Simulation summary

crystal	symmetry	functional	remark	result	lab value
tetragonal Rb2MnCl4	I4/mmm, tetragonal	DFT (r2SCAN)	-	density ρ 2.96 g/cm^3; energy above the convex hull of competing phases -5 meV atom⁻¹; cohesive energy E_c 3.44 eV atom⁻¹	density 2.96 g/cm³ (K2NiF4 type, pycnometry)
orthorhombic Sr3Al2N4	Pnna, orthorhombic	hybrid DFT (HSE06)	-	calculated E_gap 3.05 eV	-
CuCr2S4	P2/m	DFT-PBE	-	density ρ 3.88 g/cm^3; energy above the convex hull of competing phases 100 meV atom⁻¹; cohesive energy E_c 3.98 eV atom⁻¹; total density of states (TDOS) at E_F 0.34 per eV per atom	-
monoclinic LiI	C2/c, monoclinic	DFT-PBE	-	energy above the convex hull of competing phases 34 meV atom⁻¹	-
NaInS2	R-3m	DFT (r2SCAN)	-	r2SCAN high-frequency relative permittivity 5.34	-
orthorhombic K2Mn2CrS4	Ibam, orthorhombic	hybrid DFT (HSE06)	-	bandgap calculated with the HSE06 hybrid functional 2.00 eV	-
tetragonal Pb2ZrTiO6	I4mm, tetragonal	r2SCAN+rVV10	-	formation energy from the elements -2.67 eV atom⁻¹	-
rhombohedral PrAlO3	R-3c, rhombohedral	hybrid DFT (HSE06)	4f levels left out	calculated E_gap 5.56 eV	-
tetragonal Cs4KAuSn4	I-4, tetragonal	DFT (r2SCAN)	-	formation energy from the elements -0.25 eV atom⁻¹	-
Nb9Se	C2/m	r2SCAN+rVV10	-	volume per atom 17.8 Å^3/atom	-
orthorhombic MgV2Te2Se	Ama2, orthorhombic	r2SCAN+rVV10	-	maximum local magnetic moment 2.51 Bohr magnetons; saturation magnetization 0.00 T; energy of the lowest non-ferromagnetic order relative to the ferromagnetic state -142 meV per magnetic atom	-
orthorhombic PNCl2	Pna21, orthorhombic	rev-vdW-DF2	-	formation energy from the elements -0.66 eV atom⁻¹	P4N4Cl8 (phase not stated): formation enthalpy -259.2 kcal/mol (relative to white phosphorus)
tetragonal MgMn4Te5	I-4, tetragonal	r2SCAN+rVV10	-	maximum altermagnetic spin splitting 0.23 eV; avg. altermagnetic splitting ΔE_avg 0.054 eV; energy gain of the most stable altermagnetic configuration over the lowest non-altermagnetic one 2.4 meV per magnetic atom	-
L10 NiCu	-	DFT (r2SCAN)	-	net magnetic moment μ 0.18 μB/atom	-
tetragonal Ag2Se	P4212, tetragonal	r2SCAN+D4	-	net magnetic moment μ 0.00 μB/atom	-
KVO2	I-42d	DFT (r2SCAN)	-	maximum local magnetic moment 1.46 Bohr magnetons; saturation magnetization 0.38 T; absolute spin polarisation at the Fermi level 100 %; energy of the lowest non-ferromagnetic order relative to the ferromagnetic state 15.8 meV per magnetic atom	-